Calculated properties

| Formula | Symmetry | Case | Method | Remark | Result | lab value |
|---|---|---|---|---|---|---|
| orthorhombic LaTaN2O(0 1 0) | Pbcm, #57 | 8.4 Å thick | HISS | - | calculated band gap 3.31 eV | bulk LaTaN2O (perovskite): optical gap = 2.0 eV (powder, from absorption onset wavelength, diffuse reflectance) |
| tetragonal CaZrIr2Al(1 0 0) | I-4m2, #119 | 6.3 Å thick | DFT (PBEsol) | doubtful | density of states within about 0.2 eV of the Fermi level 0.582 states/eV per atom | - |
| ZrCo6Ge6 | Immm | As substituting for Ge (site 3 of 3), 1 in 12 | hybrid DFT (HSE06) | - | density of states within about 0.4 eV of the Fermi level 0.313 states/eV per atom | - |
| V2MoCr | Fm-3m | Hf substituting for Mo, 1 in 8 | hybrid DFT (HSE06) | - | substitution energy 1.59 eV | - |
| tetragonal Y8Ge5S | I-4, #82 | Al on the Ge site (Al_Ge) (site 2 of 2), site fraction 1/10 | DFT (PBEsol) | - | density of states within about 0.4 eV of the Fermi level 0.652 states/eV per atom | - |
| Mg5Pt6Al | Immm | - | DFT (r2SCAN) | - | lattice constant a 4.176 Å; lattice constant b 6.980 Å; lattice constant c 12.52 Å; density 12.00 g/cm³; mean distance to the nearest neighbour 2.680 Å; shortest distance between two atoms 2.643 Å | - |
| Li2ZnGeO4 | Pmn21 | - | DFT-LDA | doubtful | hole mass (harmonic mean over directions) 1.353 m_e | - |
| tetragonal Ta4CoP | I422, #97 | neutral antisite Co on the P sublattice (Co_P), pure-element reservoirs, 24-atom supercell | SCAN+rVV10 | doubtful: it includes the strain energy of another functional's geometry | formation energy 2.20 eV | - |